{"formula": "trigonal Sc2SbBr2", "sg": "No. 164", "case": "(0001) facet", "xc": "GGA-PBEsol", "γ_surf [J/m²]": 0.01}
{"formula": "orthorhombic OsFePb2O6", "sg": "No. 74", "case": "(112) facet", "xc": "r²SCAN", "γ_surf [J/m²]": 0.63}